r2SCAN+rVV10 run on elpasolite BiKCs2Cl6 finished: density = 3.43 g/cm³, energy above competing phases = 24 meV/atom, cohesive energy = 3.23 eV/atom
r2SCAN+U+rVV10 run on TcMnO3 (R-3) finished: density = 5.95 g/cm³, energy above competing phases = -12 meV/atom